Calculated properties

Formula & Symmetry & Theory & Remark & Magnetic moment per atom [Bohr magnetons per atom] \\
\hline
Cd2Sn2As3P & C2 & hybrid DFT (HSE06) & - & 0.00 \\
Ba$_2$CuO$_3$ & Immm, #71 & r2SCAN+rVV10 & - & 0.00 \\
TbAuBi$_2$ & P4/nmm, #129 & DFT (r2SCAN) & 4f moments left out & 0.00 \\
Ca$_5$Bi$_6$O$_8$Cl$_{12}$ & Immm, #71 & hybrid DFT (HSE06) & - & 0.00 \\